Calculated properties

| compound | symmetry | case | functional | remark | activation energy for Ni-vacancy-mediated diffusion at equilibrium under Ni-rich conditions, referenced to the most stable site [eV] | equilibrium activation energy for diffusion by the Ni vacancy mechanism, relative to its most stable site (Si-rich limit) [eV] |
|---|---|---|---|---|---|---|
| Ni3Si | Pm-3m | Mo solute, rich limits set by the pure elements or spontaneous vacancies, ignoring other compounds | optB86b-vdW on r²SCAN geometries | the same calculation in r2SCAN missed its lab check; this route is in doubt | 3.88 | 1.67 |